First-principles data

wurtzite GaN [P63mc], Be on Ga's site next to a vacancy of Ga, charge -1, spin 3/2, about C1 symmetry, nucleus: Ga with 4 N at 1.93 to 1.96 Å, 1.93 Å from the atom with the most spin by HSE06 (remark: the isotropic part lacks core polarization) -> Fermi contact term for ⁶⁹Ga -39.8 MHz, ⁶⁹Ga anisotropic hyperfine parameter b (A∥ = a + 2b) 0.62 MHz